First-principles data

We ran GGA-PBEsol on Zn$_4$Au$_2$EuSrGe$_2$ (space group Amm2) and found that its mean bond length at the Sr site for 16-fold coordination is 3.358 Å.